DFT results

Formula & Space group & Case & Theory & Cell volume per atom [A^3/atom] \\
\hline
MgY3Ga2 & P4/mmm & - & vdW-DF2 & 25.5 \\
AgAu$_{6}$Ti & C2/m & - & EAM (force field) & 17.2 \\
Bi$_{5}$La$_{6}$Sb & C2/m & uniaxial [100] strain of +1.5% & DFT (PBEsol) & 35.1 \\
CdGeSe$_{4}$Sr & Ama2 & - & PET-OMat-S (machine-learned potential) & 29.2 \\
Au$_{2}$Ni$_{3}$Zn$_{3}$ & P-4m2 & uniaxial [001] strain of +0.75% & revTPSS & 12.8 \\
ordered NaHgAs$_{0.5}$P$_{0.5}$ & P-4m2 & - & TPSS & 23.6 \\
NbCo2Ag & Fm-3m & - & PET-OMat-S (machine-learned potential) & 13.8 \\
ordered AuIn$_{0.5}$Al$_{0.5}$S$_{0.5}$Se$_{1.5}$ & P1 & - & hybrid DFT (HSE06) & 26.2 \\